First-principles data

## Ag1 Sc1 Se2 [No. 164]
r2SCAN+rVV10 results
modulus of elasticity in shear: 25 GPa
elastic modulus: 67 GPa

## C2 Hf8 O1 [No. 12], hydrogen in an interstitial position (H_i)
r2SCAN results
binding energy of a single interstitial H atom: 0.81 eV
ΔV on adding one H atom: 2.2 Å3
M_tot(host cell + one H atom) − M_tot(host cell): 0.00 Bohr magnetons

## Br3 La3 Si1 [No. 221]
r2SCAN+rVV10 results
modulus of elasticity in shear: 28 GPa
elastic modulus: 71 GPa

## Hf1 Mo1 N2 [No. 62], ion: Li, by: interstitial, directions: 1
a search for hops corrected in HSE06 (with a learned potential, which alone relaxed some or all structures) results
HSE06 diffusion barrier for interstitial lithium along the most favourable path: 0.899 eV

## Sr5Al10Si14O48 [P1], (010) surface
r2SCAN results
remark: perhaps lowered by a distortion
E_surf: 1.45 J m-2

## Cs2 Ni1 O2 [No. 139]
r2SCAN results
ΔEf: -1.30 eV per atom

## ordered W0.875Mo0.125Se2 [No. 187]
HSE06 results
computed band gap with SOC: 1.40 eV

## PdAg2S [Cmcm]
r2SCAN results
magnetization M: 0.00 Bohr magnetons per atom